Task: estimate the r2SCAN + spin-orbit coupling result for Cs3GaS3 (C2/m).
Answer: magnitude of the valence-band spin splitting 0.00 meV, valence-band spin-splitting constant 0.00 eV Å, spin-splitting energy ΔE (CB) 0.00 meV and k-linear conduction-band spin-splitting coefficient 0.00 eV Å

Task: estimate the r2SCAN + spin-orbit coupling result for C16H12Cl2N2S3 (C2/c).
Answer: magnitude of the valence-band spin splitting 0.00 meV, valence-band spin-splitting constant 0.00 eV Å, spin-splitting energy ΔE (CB) 0.00 meV and k-linear conduction-band spin-splitting coefficient 0.00 eV Å

Task: estimate the r2SCAN + spin-orbit coupling result for Li3AlMo2O6(AsO4)2 (P-1).
Answer: magnitude of the valence-band spin splitting 0.00 meV, valence-band spin-splitting constant 0.00 eV Å, spin-splitting energy ΔE (CB) 0.00 meV and k-linear conduction-band spin-splitting coefficient 0.00 eV Å

Q: What does r2SCAN + spin-orbit coupling give for LiLaSbH (P4/nmm)?
A: The magnitude of the valence-band spin splitting is 0.00 meV, the valence-band spin-splitting constant is 0.00 eV Å, the spin-splitting energy ΔE (CB) is 0.00 meV and the k-linear conduction-band spin-splitting coefficient is 0.00 eV Å.